Calculated properties

Ba₂IrRhNb₂F₂ (#115) by r²SCAN -> volume per atom 25.1 Å3/atom
corundum-type V2O3 (R-3c), +1% biaxial strain in the (11-20) plane by MS-B86bl -> DOS near E_F (about ±0.2 eV) 0.354 states/eV per atom, electron spin polarization in an energy window around E_F 100 %, largest local spin magnetic moment μ_spin 1.916 μ_B [experimental value: unstrained V2O3 (R-3c): ordered moment = 1.2 μB (for V)]
Au4Ag4Pb (I4/mmm) by r²SCAN -> volume per atom 18.6 Å3/atom
Sb4SSe3Te2 (R3m) by rev-vdW-DF2 (remark: doubtful: the gap is so narrow that the bands may be inverted) -> hole effective mass (harmonic mean over directions) 0.550 m₀